Simulation summary

DFT-PBEsol predicts that hexagonal ZnS (zinc sulfide) (P6_3/mmc, hexagonal) has an energy relative to the P63mc (form 1) structure of 293.3 meV/atom.